Calculated properties

Calculations on an O vacancy near the interface of amorphous SiO2 on β-Ga2O3(-201) (5.7 Å into the amorphous SiO2 from interface 1, at a site bonded to 2 Si) with r2SCAN (remark: one site in one model; shallow levels aren't counted) yield a stable charge with the Fermi level at the VBM of β-Ga2O3 of 2 e and a stable charge with the Fermi level at the CBM of β-Ga2O3 of 0.00 e.